Relaxed structures from a DFT study of a free-standing (111) film of 5 cation layers cut from polar orthorhombic (Pca21) ZrO2; polar axis c, with 2 × (OH⁻ added on the positive face and H⁺ added on the negative face) per 46 Å² cell

They can include metastable forms, forms that only their symmetry keeps from distorting, and reference structures, such as a clean host or a free molecule. Many lattices were held, and may come from another functional. Learned potentials proposed many of the starting structures, and made any amorphous part.

A film (4 H, 42 O and 20 Zr atoms), relaxed in r2SCAN+rVV10:
66
Lattice="7.1749 0 0 3.5716 6.3778 0 0 0 29.8" pbc="T T F"
H 8.485 3.646 6.989
H 5.668 4.209 7.27
O 7.994 3.194 7.683
O 5.613 4.96 7.875
O 9.028 5.705 8.235
O 3.853 2.77 8.322
O 7.494 0.718 8.691
Zr 3.653 4.864 8.888
Zr 5.452 1.363 9.113
Zr 1.983 1.868 9.076
Zr 7.395 4.751 9.189
O 3.464 0.447 9.475
O 6.292 3.074 9.857
O 9.194 3.772 9.949
O 4.447 5.194 10.638
O 5.637 0.545 10.924
O 1.683 1.416 11.072
O 7.376 4.893 11.302
O 3.923 2.633 11.481
Zr 3.568 0.607 11.876
Zr 5.529 3.791 11.913
Zr 7.34 0.331 12.143
Zr 8.949 3.46 12.101
O 7.045 2.411 12.531
O 2.832 4.99 12.854
O 5.595 5.762 12.869
O 4.651 0.736 13.539
O 2.327 2.135 13.552
O 5.208 3.391 13.974
O 7.822 4.34 14.082
O 7.375 0.423 14.302
Zr 7.11 2.512 14.759
Zr 9.087 5.724 14.831
Zr 3.691 2.183 15.04
Zr 5.296 5.361 14.967
O 3.449 4.282 15.519
O 3.071 0.312 15.685
O 5.608 1.331 15.839
O 1.425 2.497 16.139
O 6.228 3.972 16.254
O 8.802 5.335 16.946
O 4.428 6.083 16.95
O 3.778 2.297 17.304
Zr 1.871 1.265 17.693
Zr 3.479 4.386 17.659
Zr 5.302 0.932 17.886
Zr 7.234 4.151 17.95
O 6.93 2.092 18.262
O 7.018 6.224 18.524
O 1.939 3.33 18.714
O 5.182 4.156 18.895
O 9.975 5.923 19.159
O 1.626 0.969 19.846
O 4.574 1.632 19.99
O 7.333 4.302 20.355
Zr 3.417 0.012 20.638
Zr 1.642 2.868 20.711
Zr 5.356 3.377 20.727
Zr 3.554 6.274 20.922
O 3.312 4.023 21.14
O 6.982 1.99 21.463
O 5.345 5.429 21.589
O 8.783 6.15 21.937
O 2.759 1.572 22.115
H 8.74 5.451 22.596
H 2.28 1.113 22.811
